Simulation summary

r2SCAN meta-GGA gives intermetallic HfMoPt<sub>8</sub> in P-1, no. 2 (remark: doubtful: it includes the strain energy of another functional's geometry) an E<sub>f</sub> of -0.53 eV per atom. MACE-MPA-0 (machine-learned potential) predicts that Sr2ScTaO6 in Amm2 has an E<sub>f</sub> of -3.30 eV per atom. r2SCAN meta-GGA predicts that intermetallic LaScPb in I4/mmm, no. 139 has an E<sub>f</sub> of -0.66 eV per atom. DFT (PBEsol) predicts that ordered Ga<sub>2.5</sub>In<sub>0.5</sub>N<sub>2</sub>As in P3m1, no. 156 has an E<sub>f</sub> of -0.22 eV per atom. DFT (PBEsol) gives intermetallic ThPb in Pm-3m, no. 221 an E<sub>f</sub> of -0.22 eV per atom. DFT (PBEsol) gives sodium thallium selenide (NaTlSe<sub>2</sub>) in I-4m2, no. 119 an E<sub>f</sub> of -0.26 eV per atom. DFT (PBEsol) predicts that post-perovskite MgGeO3 in Cmcm has an E<sub>f</sub> of -2.15 eV per atom. In the lab, MgGeO3 (phase not stated) shows a formation enthalpy of -1208.3 kJ/mol (298 K). DFT (PBEsol) predicts that intermetallic Mn<sub>6</sub>AgNi in P4/mmm, no. 123 (remark: doubtful) has an E<sub>f</sub> of 0.26 eV per atom. DFT (PBEsol) predicts that indium gallium oxide (InGaO<sub>3</sub>) in R-3, no. 148 (remark: doubtful: it includes the strain energy of another functional's geometry) has an E<sub>f</sub> of -1.79 eV per atom. DFT (PBE) predicts that Ti<sub>4</sub>C<sub>3</sub>N in Pm-3m, no. 221 (remark: doubtful: it includes the strain energy of another functional's geometry) has an E<sub>f</sub> of -1.12 eV per atom. DFT (PBEsol) predicts that cobalt nickel silicide (CoNi<sub>3</sub>Si<sub>8</sub>) in Cmmm, no. 65 has an E<sub>f</sub> of -0.51 eV per atom. DFT (PBE) predicts that GeSi<sub>5</sub>C<sub>6</sub> in Cm, no. 8 (remark: doubtful: it includes the strain energy of another functional's geometry) has an E<sub>f</sub> of -0.12 eV per atom.